Simulation summary

1. IrCoSi in P4/nmm: GGA-PBEsol (remark: doubtful: two programs disagree under PBEsol) extinction coefficient k at 589 nm 2.630
2. MnFeCo₂Ge₂ in Pmc2₁, no. 26, (1,1) superlattice: GGA-PBEsol (remark: doubtful: two programs disagree under PBEsol) extinction coefficient k at 589 nm 3.494